Crystal & Method & Remark & Ideal work of separation [J/m²] \\
\hline
film of hexagonal Hf(10$\bar{1}$0) on trirutile Bi$_{2}$MgO$_{6}$(100) & r2SCAN+rVV10 & this method failed a lab check: work of separation & 10.6 \\